{"compound": "KMn3O6", "space_group": "Cm", "method": "DFT (r2SCAN)", "density [g cm⁻³]": 3.56, "cohesive energy per atom [eV per atom]": 4.77}
{"compound": "Cs2AgScCl6", "space_group": "Fm-3m", "method": "DFT (r2SCAN)", "net magnetization [Bohr magnetons per atom]": 0.0}
{"compound": "Na4MoFe2As4", "space_group": "P-42m, No. 111", "method": "r2SCAN+rVV10", "density [g cm⁻³]": 4.41, "cohesive energy per atom [eV per atom]": 3.38}
{"compound": "Cs5AuSe2", "space_group": "Imm2, No. 44", "method": "hybrid DFT (HSE06)", "V/N [Å3/atom]": 57}
{"compound": "Na2Si2S5", "space_group": "Cmcm, No. 63", "system": "gap: HSE06, wavelength: 589, thickness: 500", "method": "r2SCAN with independent particles and HSE06's gap, at long wavelengths", "zero-frequency IPA refractive index n(0)": 2.04, "static birefringence Δn (IPA)": 0.024}
{"compound": "W3CoB", "space_group": "Cmcm, No. 63", "method": "DFT (r2SCAN)", "shear elastic modulus [GPa]": 120, "Young's modulus E [GPa]": 316}
{"compound": "Te2O5", "space_group": "P2_1, No. 4", "method": "DFT (r2SCAN)", "ΔH_f [eV per atom]": -1.0}
{"compound": "SrGeOTeS", "space_group": "P2_12_12_1, No. 19", "method": "HSE06+D3", "net magnetization [Bohr magnetons per atom]": 0.0}
{"compound": "Fr3Bi2Cl9", "space_group": "R3m", "method": "DD-r2SCANH with spin-orbit coupling", "energy by which the lowest direct gap exceeds the band gap with the DD-r2SCANH functional [eV]": 0.35}
{"compound": "CeNb3O9", "space_group": "Cmmm", "method": "DFT (r2SCAN)", "density [g cm⁻³]": 5.17, "decomposition energy ΔE_d (compound minus competing phases) [meV/atom]": 7, "cohesive energy per atom [eV per atom]": 6.87, "total DOS at the Fermi energy [per eV per atom]": 0.14}
{"compound": "Na2(NH3)H2", "space_group": "Cm", "method": "r2SCAN+rVV10", "ΔH_f [eV per atom]": -0.3}
{"compound": "D03 Fe3Ni", "method": "DFT (r2SCAN)", "density [g cm⁻³]": 8.10, "decomposition energy ΔE_d (compound minus competing phases) [meV/atom]": 26, "cohesive energy per atom [eV per atom]": 4.70, "total DOS at the Fermi energy [per eV per atom]": 0.69}